* supported Co_3 cluster on bare m-HfO$_{2}$($\bar{1}$11), lowest-energy isomer identified, without surface reaction: r2SCAN+rVV10 (remark: this method missed its lab check; the reference is hcp Co, though this method puts fcc lower) energy per atom relative to the bulk metal 1.91 eV
* BH adsorbate on Mo(110): rev-vdW-DF2 shortest bond from adsorbate B to surface Mo 2.10 Å, shortest bond from adsorbate H to surface Mo 2.08 Å, B-H bond length within the adsorbate 1.26 Å
* neutral Li atom interacting with a neutral Kr atom in vacuum, classical trajectories on the repulsive branch of the lowest potential curve found, at the stated c.m. energy: scalar-relativistic CCSD(T) (remark: not checked against measurements) momentum-transfer cross section (at 100 eV) 2.06 Å², momentum-transfer cross section (at 300 eV) 0.991 Å², momentum-transfer cross section (at 1000 eV) 0.395 Å², momentum-transfer cross section (at 3000 eV) 0.143 Å²
* 1T-HfS$_{2}$, Sn$_\text{Hf}$: DD-RSH-CAM emission width at 300 K (hole capture at charge -1) 0.32 eV
* amorphous InGaZnO4 with 6.9 OH per nm², reaction O-H* + O-Zr(NEtMe)3* → (O)2Zr(NEtMe)2* + HNEtMe (later ligand exchange; following O-H* + Zr(NEtMe)4 → O-Zr(NEtMe)3* + HNEtMe; the grafted Zr is bonded to one O and one OH of the surface), 1.16 nm² cell: rev-vdW-DF2//r2SCAN+rVV10 (remark: r2SCAN+rVV10 missed its lab check on barriers; a higher saddle may lie on the way; may be largely strain; one patch of a glass that a learned potential made; the saddle covers only a later part of the step; the saddle may be that of another motion) activation barrier (from the start of the path) 0.07 eV
* antipolar o-ZrO$_{2}$ (100) film (Pbca, freestanding, 6 cation layers thick), orientation referred to a 10.1 Å × 5.3 Å × 5.1 Å cell, in-plane strain ε$_{xx}$ = ε$_{yy}$ = +3%, uncovered faces: PBEsol on r2SCAN+rVV10 geometries (remark: not checked against measurements) energy of the equally strained crystal that it was cut from relative to the bulk monoclinic (P21/c) phase without strain 123.4 meV per cation
* rock-salt ScP (space group Fm-3m): optB88-vdW//rev-vdW-DF2 (remark: not checked against measurements) formation energy (from solid Sc and black phosphorus) -1.61 eV/atom
* tetragonal (P42/nmc) ZrO2 with Si on 6.25% of the cation sites, clamped to the polar phase's (001) plane at +2% biaxial strain, in its own lowest orientation, one quasi-random Zr30Si2O64 cell: HSE06 on r2SCAN+rVV10 geometries (remark: not checked against measurements; the tetragonal cell is distorted, and is tetragonal only on average) calculated band gap (counting any defect levels) 5.62 eV
* Σ41 (910)[001] symmetric tilt grain boundary in bcc W: r2SCAN (remark: this method missed its lab check) grain boundary energy 1.994 J/m², excess volume per area 0.17 Å
* crystalline LiF (space group Fm-3m), etch reaction LiF(s) + NMe3(g) → LiF(NMe3)(g): rev-vdW-DF2//r2SCAN+rVV10 (remark: only r2SCAN+rVV10 has a lab check's verdict) overall reaction energy per atom removed 1.91 eV
* Zr-site vacancy at the Al/Zr-terminated surface of the CrB-type ZrAl(111) slab, unreconstructed surface, lowest-energy termination: PBEsol (remark: the same calculation in r2SCAN missed its lab check on pure metals' adatoms; its lowest form is Al vacancy plus Al on Zr's site) migration barrier (along [10-1]) 1.76 eV, activation energy of diffusion, formation plus migration (along [10-1], stoichiometric crystal at 300 °C) 2.53 eV, migration barrier counted from the lowest metastable state on its path (along [10-1]) 1.43 eV
* WBr4 + HBr abstraction channel of the gas-phase H + WBr5 reaction: PW6B95-D3(BJ)//ωB97X-D3(BJ) (remark: the same calculation in ωB97M-V missed its lab check on transition metals' reaction enthalpies; strong spin-orbit coupling is left out) reaction enthalpy at 298 K -174.4 kJ/mol